DFT results

* near-interface H interstitial in the m-HfO2(001)/a-SiO2 stack, distance to interface 1 = 1.6 Å, in a-SiO2, CN(O) = 1 at q = +1, CN(Si) = 1 at q = -1: HSE06 hybrid DFT (remark: one site in one model; includes a wider rearrangement of the stack; this method missed its lab check) transition level above valence band of monoclinic HfO2 (+1/-1) 4.33 eV, transition level below conduction band of monoclinic HfO2 (+1/-1) 1.36 eV, transition level above valence band of amorphous SiO2 (+1/-1) 4.87 eV, transition level below conduction band of amorphous SiO2 (+1/-1) 2.60 eV